The (100) face of InZn₂LaMg (I4̄m2, no. 119) (8.8 Å film) was studied in rev-vdW-DF2 (remark: doubtful), where its DOS within ~0.2 eV of EF equals 0.687 states/eV per atom. Rh₄ZrSc₅ (P4/mmm, no. 123) was studied in HSE, where its DOS within ~0.2 eV of EF equals 0.446 states/eV per atom. The (100) face of Ga₂NbTa₂ (P4/mbm, no. 127) (10.3 Å film) was studied in WC, where its DOS within ~0.2 eV of EF equals 0.704 states/eV per atom. A (101̄0)-oriented film of In₂Rh (about 13 Å thick, with Al for the outermost In) was studied in HSE12s, where its DOS within ~0.2 eV of EF equals 0.341 states/eV per atom. AlTaB (Cmcm, no. 63) was studied in v2-sregTM, where its DOS within ~0.2 eV of EF equals 0.330 states/eV per atom. A (101)-oriented film of Pb₂AlHf₅ (about 7 Å thick) was studied in TM, where its DOS within ~0.2 eV of EF equals 0.915 states/eV per atom. Zn₃CrZr₄ (P4/mmm, no. 123) was studied in HSE, where its DOS within ~0.2 eV of EF equals 0.570 states/eV per atom. Within vdW-DF-cx, the (010) face of Al₃Ag₄ (Cm, no. 8) (5.9 Å film) is found to have a DOS within ~0.2 eV of EF of 0.358 states/eV per atom. Within TM, SnAu₂Ba₂As (P6̄m2, no. 187) is found to have a DOS within ~0.2 eV of EF of 0.513 states/eV per atom. A (001)-oriented film of FeZr₂Sc (about 8 Å thick (on the ordered crystal's own axes)) was studied in r²SCAN, where its DOS within ~0.2 eV of EF equals 1.290 states/eV per atom. Within GGA-PBEsol, the (001) face of NiScMg (Cmcm, no. 63) (5.7 Å film) is found to have a DOS within ~0.2 eV of EF of 0.801 states/eV per atom. Within r²SCAN-L, Au2Ag7 (P-62m) is found to have a DOS within ~0.2 eV of EF of 0.247 states/eV per atom.